Computed values

orthorhombic HTeO3 (space group Pna21), V_H center, 4a position, fractional coordinates 0.25, 0.39, 0.2, equilibrated with the crystal's decomposition phases | r²SCAN+rVV10 with HSE06 band edges (remark: From another starting structure this defect rearranged the whole cell, so a lower form exists, its energies are upper limits, and its levels may be wrong) | E_f(q = +1, EF = E_VBM): 1.09 eV | E_f(q = 0, EF = E_VBM): 1.65 eV | E_f(q = -1, EF = E_VBM): 2.65 eV